initially bare ZrN(100) after substitution of 4.8 N/nm² by O, removal of one surface atom as NO(g), surface unit cell of 0.84 nm²; rev-vdW-DF2//r2SCAN+rVV10 (remark: not checked against measurements; an upper bound); ΔE_removal at the most favorable site found, with any ligands drawn from the surface: 10.70 eV
hydroxylated m-HfO2(-111) surface (OH coverage: 2.3 nm⁻² terminal, 2.3 nm⁻² bridging), band of the bend of CH bonded to two C and Hf (the 5th highest in wavenumber of 6 such; 4 modes per cell) at the reacting site after the step O-H* + HfCp2Cl2 → O-Hf(C5H5)2Cl* + HCl, 1.3 nm² supercell; rev-vdW-DF2 (remark: such values missed their lab check in r2SCAN+rVV10; the product may have lower forms); mean harmonic wavenumber weighted by IR intensity: 911 cm^-1
gaseous Rh(acac)(cod), name: (acetylacetonato)(1,5-cyclooctadiene)rhodium; binary-encounter-Bethe (BEB) theory on G0W0 levels//ωB97X-D3(BJ) (remark: not checked against measurements); electron-impact TICS at 8 eV: 0.138 Å²; electron-impact TICS at 10 eV: 1.62 Å²; electron-impact TICS at 12 eV: 3.88 Å²; electron-impact TICS at 15 eV: 8.82 Å²; electron-impact TICS at 20 eV: 18.6 Å²; electron-impact TICS at 30 eV: 32.6 Å²
cubic Dy<sub>2</sub>O<sub>3</sub>, Rh on the Dy site, on the 8a site with 6 O neighbours at a mean 2.28 Å; HSE06 (remark: less sure for a partly filled d or f shell; a charge may not be stable; the host's gap may be too narrow); transition level ε(-3/-2) measured from the VBM: 5.26 eV; transition level ε(-3/-2) measured down from the CBM: 0.21 eV; transition level ε(-4/-3) measured from the VBM: 5.39 eV; transition level ε(-4/-3) measured down from the CBM: 0.07 eV
reaction NiCp(NO)* → Ni(NO)* + (Cp)* on Si-terminated NiSi2(111) precovered with 7.8 Cl per nm², 1.15 nm² surface supercell; rev-vdW-DF2 (remark: this method missed its lab check on clean surfaces' barriers; the surface itself rearranges; the layer rearranges into a higher form than its reference, and a lower one may exist; the clean surface was searched harder than the layer; only an estimate, as no saddle converged; it binds differently on the clean surface); TS energy shift, covered minus clean surface, gas-referenced: 2.05 eV
amorphous 1:1:4 indium-gallium-zinc oxide, In atom (neighbours O at 2.07, 2.11, 2.12, 2.16 and 2.19 Å; nearest metal Zn at 3.05 Å), quenched sample no. 5, free of defects; LAK ΔSCF on r2SCAN geometries (remark: not checked against measurements; a learned potential made the glass); In 3d chemical shift in binding energy, referenced to the average of all In sites in the defect-free film: -0.15 eV
AlCp adsorbed on Al-terminated NiAl(100); optB88-vdW//rev-vdW-DF2 (remark: the same calculation in rev-vdW-DF2 missed its lab check on binding energies; an adsorbate's ring lies on the surface, and has nearly left its metal); adsorption Gibbs free energy ΔG_ads(T, p) at T = 200 °C and p = 10 Pa, harmonic approximation: -1.28 eV; adsorption Gibbs free energy ΔG_ads(T, p) at T = 300 °C and p = 10 Pa, harmonic approximation: -0.99 eV; adsorption Gibbs free energy ΔG_ads(T, p) at T = 400 °C and p = 10 Pa, harmonic approximation: -0.70 eV
atomic F adsorbed on Al/Rh-terminated RhAl(110) precovered with 9.9 F per nm², 1.01 nm² surface supercell; rev-vdW-DF2 (remark: the surface itself rearranges; the layer rearranges into a lower form than its reference; the layer has a lower arrangement that the search missed; the search may have missed a lower arrangement of the layer; may include a further rebuilding of the surface); shortest F-Al distance (adsorbate F, surface Al): 1.83 Å
surface step Si3H8* + I* ⟶ SiH3SiH2SiH2* + HI* on Mo5Si3(110) terminated by Si; harmonic transition-state theory on optB88-vdW//rev-vdW-DF2 (remark: the same calculation in rev-vdW-DF2 missed its lab check on barriers; a bond is so stretched that an adsorbate may be little more than its pieces; only an estimate, as no saddle converged; a reactant or product has no intact minimum); log10 of the reverse rate constant in s⁻¹ at 300 °C, per site at unit coverages: 12.0
electron-induced dipolar dissociation of gaseous WF5(NH2) into WF5⁺ and NH2⁻; CCSD(T)//ωB97X-D3(BJ) (remark: not checked against measurements); thermodynamic threshold (T = 0 K): 11.76 eV
beta-Ga2O3 in C2/m, #12, V_Ga-H_i pair, Ga sublattice position coordinated by 4 O atoms, mean separation 1.84 Å, total spin magnetization 1 μB (charge state +1), 2 μB (charge state 0), metastable state of the +1 defect; HISS (remark: may be a broken-symmetry spin state; one charge is never the lowest (negative U); the spin is unsure; the carrier's state changes on the way, so the curve is extrapolated; from an extrapolated curve; such barriers missed their lab check, and real ones can be far lower); classical barrier for electron capture at charge state +1 (configuration-coordinate diagram): 0.89 eV
3-layer stack of α-In2Se3-type In2S3 (fourfold side down) in AbBcA BaAcB AbBcA stacking, atomic planes listed from the bottom, A/B/C for anions and a/b/c for cations; rev-vdW-DF2 (remark: not checked against measurements); cell parameter a (kept at the isolated-layer value): 3.891 Å
zircon-type HfSiO4, Bi_Si; DD-RSH-CAM (remark: spin-orbit coupling matters here, and is left out; this method missed its lab check); transition level ε(0/+1) measured from the VBM: 3.80 eV; transition level ε(0/+1) measured down from the CBM: 5.09 eV; transition level ε(-1/0) measured from the VBM: 4.25 eV; transition level ε(-1/0) measured down from the CBM: 4.64 eV; transition level ε(-4/-1) measured from the VBM: 7.66 eV; transition level ε(-4/-1) measured down from the CBM: 1.23 eV
wet-chemical Si-Ge bond oxidation in SiGe (SiH(OH)2-GeH3 cluster) by aqueous H2O2 containing NH3, stepwise oxidation mechanism, with 3 additional explicit waters, etchant as a preformed complex at 1 M; r2SCAN-D4/SMD//B3LYP-D4 (remark: this method missed its lab check); free energy of the pre-reaction complex with respect to the isolated reactants at 25 °C: 9.0 kJ/mol; Gibbs free energy of the first transition state (Si-O bond formation and H transfer) relative to the separated reactants at 25 °C: 33.4 kJ/mol; free energy of the adduct intermediate relative to the isolated reactants at 25 °C: 20.8 kJ/mol; ΔG of the second saddle point relative to separated reactants, Ge-O bond formation, Si-Ge and O-O bond rupture, 2 H transfers, 25 °C: 9.0 kJ/mol; relative free energy of the product complex (PC) at 25 °C, with the sum of the isolated reactants set to zero: -445.8 kJ/mol
amorphous In-Ga-Zn oxide (In:Ga:Zn = 10:1:1), O atom (bonded to 3 In at 2.07 to 2.10 Å), defect-free, quenched sample 5; LAK on r2SCAN geometries (remark: such values missed their lab check; a learned potential made the glass); NQCC C_Q for ¹⁷O: 5.12 MHz
Ru1 Ti1 in Pm-3m, #221, Ca_Ti; r²SCAN; Bader charge on Ca: 1.13 e; magnetic moment on the Ca atom: 0 μ_B; Ω_rel: 7.3 Å3; minimum Ca-Ru distance: 2.75 Å; minimum Ca-Ti distance: 3.09 Å